formula; symmetry; method; reflectivity at 450 nm [%]; reflectivity at 550 nm [%]; reflectivity at 633 nm [%]; reflectivity at 650 nm [%]
RhAu₂Zn₅; I4/mmm; r²SCAN; 49; 56; 63; 65
Sr₂Au₂Zn; Immm; r²SCAN; 55; 65; 71; 71